Task: estimate the r²SCAN+rVV10 result for InP₃Sr₃ in Pnma, no. 62.
Answer: electron effective mass 0.37 m_e

Q: What does r²SCAN+rVV10 give for Cu2HgSnTe2Se2 in Fmm2?
A: The Se 4p projected DOS at the Fermi level (states/eV per Se atom) is 0.034.

Q: What does DFT-r2SCAN give for AlPdSi in F4̄3m, no. 216?
A: The reflectivity at 450 nm is 35 %, the reflectivity at 550 nm is 20 %, the reflectivity at 633 nm is 52 % and the reflectivity at 650 nm is 61 %.

Task: estimate the r²SCAN+rVV10 result for Cl₃Ir₂La₆Ru in C2/m, no. 12.
Answer: ⟨V_Bader⟩(La) 24.1 Å^3, ⟨V_Bader⟩(Ru) 30.2 Å^3, ⟨V_Bader⟩(Ir) 32.6 Å^3 and ⟨V_Bader⟩(Cl) 30.8 Å^3